Computed values

[r2SCAN+rVV10] rhombohedral Tl₂CaTe₂ [#166]: modulus of rigidity = 16 GPa, modulus of elasticity = 40 GPa
[r²SCAN] trigonal ScZr₂C₃ [#164]: modulus of rigidity = 136 GPa, modulus of elasticity = 333 GPa
[r²SCAN] trigonal SrC₃Br [#164]: modulus of rigidity = 39 GPa, modulus of elasticity = 93 GPa
[r²SCAN] trigonal CaSi₃F [#164]: modulus of rigidity = 57 GPa, modulus of elasticity = 140 GPa